| Formula | Symmetry | Functional | Remark | Net moment [μB/atom] |
|---|---|---|---|---|
| tetragonal Pt2NiGe | P4/mmm, No. 123 | r2SCAN | - | 0.0 |
| monoclinic Ag2In2TeSe3 | C2, No. 5 | r2SCAN+rVV10 | - | 0.0 |
| cubic Sc3Te4 | I-43d, No. 220 | r2SCAN | the magnetic order is undecided | 0.1 |
| tetragonal pentamolybdenum trisilicide | I4/mcm, No. 140 | r2SCAN+rVV10 | - | 0.0 |
| trigonal Zr3Tc2Pd | P-3m1, No. 164 | r2SCAN | - | 0.0 |
| monoclinic MgTi2O2(PO4)2 | P21/c, No. 14 | r2SCAN0 | - | 0.0 |
| tetragonal YTa2Al4 | I4/mmm, No. 139 | r2SCAN | - | 0.0 |
| triclinic Li5Fe3As2O10 | P1, No. 1 | r2SCAN+U | - | 0.0 |